Computed values

1. MgWO4 in Pbcn: DFT-HSE06 theoretical least direct gap 4.27 eV [observed: MgWO4 (wolframite, P2/c): band gap 4.06 eV (direct, optical absorption)]
2. Cs2W2O7 in R-3m: DFT-HSE06 theoretical band gap 6.02 eV
3. KI2O5F in P21: DD-r²SCANH with spin-orbit coupling excess of the least direct gap over the band gap by DD-r2SCANH 0.15 eV
4. CsInSiS4 in C2: r²SCAN+rVV10 formation energy -1.03 eV/atom
5. CuAlBr4 in P-42c: DFT-r2SCAN electronic permittivity 3.36, lowest optical vibration 44 cm⁻¹, highest vibration at Γ, with the longitudinal shift 410 cm⁻¹, total width of the hyperbolic ranges 33 cm⁻¹
6. Ac2O2(C4O4) in C2/m: DFT-HSE06 theoretical least direct gap 4.42 eV
7. Cd(OH)Cl in P3m1: DFT-HSE06 theoretical band gap 3.96 eV
8. Ti2O2N in P-3m1: r²SCAN+rVV10 (remark: the magnetic order is undecided) magnetic moment 0.12 μB/atom
9. ZrB12 in Fm-3m: DFT-PBEsol spin polarisation of the current, negative for the minority spin 0.0 %
10. Nb3Te2 in I4/mmm: r²SCAN+rVV10, from the Fermi surface mean plasma frequency 4.13 eV
11. K2CuSb in Cmcm: DFT-r2SCAN density 3.37 g/cm³, energy above competing phases 15 meV/atom, cohesive energy 2.45 eV/atom
12. Zr2Ga in P63/mmc: DFT-PBEsol density 7.22 g/cm³, states at Fermi level 0.98 per eV per atom